Computed values

r2SCAN meta-GGA predicts that Sr2In2O5 (space group Pnma) has a formation energy of -2.36 eV atom⁻¹.